Simulation summary

Pd9CoSn2 (space group P4/mmm); r2SCAN; total magnetic moment per atom 0.3 μB per atom
TiCo3CuAl (space group Amm2); PBEsol+SOC (remark: doubtful: the result may owe much to the strain of another method's geometry); total magnetic moment per atom 0.5 μB per atom
FeNiMn2O6 (space group R3); r2SCAN (remark: not the ground state); total magnetic moment per atom 1.2 μB per atom
Ni$_2$MnGa (space group I4/mmm), at 5 GPa; PBEsol; total magnetic moment per atom 1.0 μB per atom; vs observed: Ni2MnGa (Fm-3m) at ambient pressure: saturation moment per atom = 1.05 μB
Zr2CrWN4 (space group C2/m), on the lattice of Zr2TiWN4; r2SCAN; total magnetic moment per atom 0.4 μB per atom
Fe3Co3PdNi5 (space group Pmm2), at 16 GPa; SOGGA; total magnetic moment per atom 1.4 μB per atom
Fe$_3$Pb$_4$ (space group C2/m); r2SCAN; total magnetic moment per atom 0.0 μB per atom
Hf$_2$FeIn (space group P4/mmm); PBEsol; total magnetic moment per atom 0.2 μB per atom
MnPd$_4$Pt (space group C2/m), +3% biaxial strain in the (001) plane; PBEsol+SOC; total magnetic moment per atom 0.0 μB per atom
Y$_2$TiMoCSi$_2$ (space group P1); HSE06; total magnetic moment per atom 0.1 μB per atom
ordered MnSe$_{0.2}$Te$_{0.8}$ (space group I$\bar{4}$m2), spins alternating (100) planes; PBEsol; total magnetic moment per atom 0.0 μB per atom
Ti$_4$CoCu$_8$Al$_3$ (space group P4/mmm); PBEsol; total magnetic moment per atom 0.2 μB per atom
BaLiNiF$_6$ (space group C2); HSE06; total magnetic moment per atom 0.1 μB per atom
NbTaCo$_3$Ir (space group R3m); r2SCAN; total magnetic moment per atom 0.8 μB per atom
MgWCo4Ga2 (space group P4/mmm); PBEsol; total magnetic moment per atom 0.3 μB per atom
ZnMoF$_6$ (space group P4/mmm), P4/mmm order with 33% unlike pairs; TASK; total magnetic moment per atom 0.3 μB per atom
Au$_2$Co$_2$TeO$_6$ (space group C2/m), +1.5% biaxial strain in the (010) plane; PBEsol; total magnetic moment per atom 0.5 μB per atom
YMn2C2 (space group I4/mmm), spins alternating (100) planes; TASK; total magnetic moment per atom 0.0 μB per atom
SrNi$_3$O$_4$ (space group P4/mmm); PBEsol; total magnetic moment per atom 0.2 μB per atom
Cs$_2$LiVI$_6$ (space group P$\bar{3}$m1), +2% uniaxial strain along [0001]; vdW-DF2; total magnetic moment per atom 0.2 μB per atom
Cd4MnS4Se (space group I-4), spins ferromagnetic; N12; total magnetic moment per atom 0.5 μB per atom
MnGa$_2$BiO$_8$ (space group Cmmm); LDA; total magnetic moment per atom 0.2 μB per atom
Mn$_6$FeInO$_2$ (space group Fm$\bar{3}$m), -2.4% biaxial strain in the (001) plane; HSE06; total magnetic moment per atom 2.7 μB per atom
Sr$_2$Fe$_2$O$_5$ (space group Pbcm); r2SCAN+rVV10; total magnetic moment per atom 1.0 μB per atom